- CsRbHgSn [Amm2], neutral mercury self-interstitial (Hgᵢ), 32-atom supercell, referenced to the pure elements: r²SCAN E_f 0.3 eV
- RuRhCoAl [P3m1], (11-20) facet, 4.1 Å thick: LDA DOS within ~0.2 eV of E_F 1.618 states/eV per atom, spin polarization around the Fermi energy -23.85 %, maximum atom-resolved spin moment 1.844 μ_B
- NbRu₂Fe [P4/mmm], (110) facet, 11.0 Å thick: SevenNet-l3i5 (machine-learned potential) surface energy per unit area 1.9 J m-2
- LiBa₂PtO₆ [Fm-3m], palladium dopant on a platinum site (Pd_{Pt}), 1 in every 4 substituted: LDA DOS within ~0.4 eV of E_F 0.819 states/eV per atom
- La2MnAuN [P4/mmm], Co substituting for Mn, 25% Co: PBEsol+DMFT long-time d-shell moment in the paramagnet (maximum over sites) 3.443 μ_B, maximum equal-time d-shell moment 3.639 μ_B
- TlSbSe₂ [P1], neutral selenium vacancy (V_{Se}) (site 3 of 4), supercell of 32 atoms: PBEsol largest host-atom relaxation distance 0.457 Å
- V₆RhGa [Pm-3], neutral rhodium vacancy (Vac_{Rh}), 32-atom supercell, referenced to the pure elements: HSE06 (remark: doubtful: it includes the strain energy of another functional's geometry) E_f 5.2 eV
- BaIr₄Ge₆ [I-42m], neutral germanium vacancy (V_{Ge}) (site 2 of 2), 33-atom supercell, referenced to the pure elements: r2SCAN+SOC (remark: doubtful: it includes the strain energy of another functional's geometry) E_f 0.9 eV
- ordered Cd₀.₂₅Zn₀.₇₅Se₀.₅Te₀.₅ [P3m1]: SevenNet-0 (machine-learned potential) V/N 28 A^3/atom
- V₁₀Si₆C [P-31m], neutral vanadium vacancy (Vac_{V}) (site 1 of 3), supercell of 34 atoms: r²SCAN average outward displacement of the defect's nearest neighbors -0.086 Å, largest host-atom relaxation distance 0.105 Å
- ordered MgSe₀.₅Te₀.₅ [R-3m]: PBEsol+D4 lowest optical phonon frequency at Γ (imaginary shown as negative) 83.82 cm⁻¹
- TiV₃C₂Ge₂ [P3m1]: vdW-DF3-opt1 DOS within ~0.4 eV of E_F 0.609 states/eV per atom